Computed values

## LiPF6 (R-3), +1% biaxial strain in the (0001) plane
HSE06@PBE results
calculated E_gap: 10.03 eV